DFT results

TaIrSi [F-43m, No. 216], As dopant on a Si site (As_Si), substitution level 1/16 by HSE06 -> calculated widest band gap in the vicinity of the Fermi level 1.420 eV, calculated occupied-unoccupied gap 0.000 eV
CrCo2Ge [Fm-3m, No. 225], neutral missing Cr atom (v_Cr), calculated in a cell of 32 atoms by PBEsol -> DOS near EF (about ±0.4 eV) 0.832 states/eV per atom, spin polarization around the Fermi energy 74.32 %, net spin magnetic moment per cell 26.01 μB, largest on-site spin moment 1.875 μB
Bi2S2Se [Immm], (100) surface, 12.2 Å film by rMS-RPBEl (remark: doubtful: it includes the strain energy of another functional's geometry) -> E_surf 0.1 J/m^2
Ti11MoSe16 [Pm, No. 6] by GFN1-xTB (tight binding) -> DOS near EF (about ±0.4 eV) 2.612 states/eV per atom
D019 WIr3 [P63/mmc], Cd substituting for W, 1 in 6 by HSE06 -> DOS near EF (about ±0.4 eV) 0.315 states/eV per atom
Ti6PtNiSi8 [Pm, No. 6], neutral missing Ti atom (v_Ti) (site 3 of 6), vs. pure elements, 32 atoms/cell by HSE06 (remark: doubtful: it includes the strain energy of another functional's geometry) -> E_form 2.2 eV
Rh3Zn2Al(010) [Cmmm, No. 65], 6.3-Å-thick slab by PBEsol -> DOS near EF (about ±0.2 eV) 0.655 states/eV per atom
Mg3Y3AgZn2 [P31m, No. 157], neutral Zn on the Y site (Zn_Y), calculated in a cell of 27 atoms by PBEsol -> DOS near EF (about ±0.4 eV) 0.776 states/eV per atom